{"compound": "Ni5P", "space_group": "C2/m", "method": "DFT-r2SCAN", "maximum atomic magnetic moment μ_max [Bohr magnetons]": 0.16, "saturation magnetic polarisation J_s [T]": 0.08, "absolute DOS spin polarization at E_F [%]": 23}
{"compound": "Y16RhHf15O56", "space_group": "R-3m", "method": "DFT-r2SCAN", "remark": "the magnetic order is undecided", "maximum atomic magnetic moment μ_max [Bohr magnetons]": 0.59, "saturation magnetic polarisation J_s [T]": 0.01}